With HSE, we obtain for In2Ga3P3TeSe2 (Pmm2) (remark: doubtful: it includes the strain energy of another functional's geometry) a mixing energy relative to In2Ga3P3Se3 and In2Ga3P3Te3 in the Pmm2 structure of -7.765 meV atom⁻¹.